Simulation summary

orthorhombic Zn2PtRu3O12 (zinc platinum ruthenium oxide) (space group Cmmm, no. 65), (1 0 0) facet, slab: large
functional: r2SCAN meta-GGA
r²SCAN adsorption energy of H2O: -0.61 eV
r²SCAN adsorption energy of NH3: -2.20 eV
r2SCAN adsorption energy difference (H2O minus NH3): 1.60 eV